First-principles data

At the HSE06 level, the point defect K_i in a-La2O3 (mean over sites) (remark: this method failed its lab check; a learned potential made the glass; the carrier often lies away from the defect) shows a transition level above valence band (+1/0) of 4.05 eV and a transition level below conduction band (+1/0) of 0.70 eV.